Calculated properties

HSE06 hybrid DFT gives the Ga_Si-Si_C associate in 4H-silicon carbide (4H polytype, charge 0, spin 1/2, on the hexagonal site of Si and the quasi-cubic site of C, about Cs symmetry, nucleus: C with 4 Si at 1.87 to 1.89 Å, 3.1 Å from the atom with the most spin) a ¹³C Fermi contact term a of 8.19 MHz, an anisotropic ¹³C HFC A_aniso (A∥ = A_iso + 2A_aniso) of 2.82 MHz, a N↑ − N↓ in the atom's Voronoi cell of 0.027 electrons, a PAW-sphere s spin population of the atom of 0.002 electrons and a l = 1 component of the spin population in the atom's PAW sphere of 0.014 electrons.
HSE06 hybrid DFT predicts that the Mg_C-Vac_C associate in diamond (carbon) (charge +1, spin 3/2, about C2h symmetry, nucleus: C with 4 C at 1.53 to 1.56 Å, 4.46 Å from the atom with the most spin, mean of 4 alike) (remark: a state with opposed spins is lower; the ground state is unsure) has a ¹³C Fermi contact term a of 5.06 MHz, an anisotropic ¹³C HFC A_aniso (A∥ = A_iso + 2A_aniso) of 0.79 MHz, a N↑ − N↓ in the atom's Voronoi cell of 0.017 electrons, a PAW-sphere s spin population of the atom of 0.002 electrons and a l = 1 component of the spin population in the atom's PAW sphere of 0.011 electrons.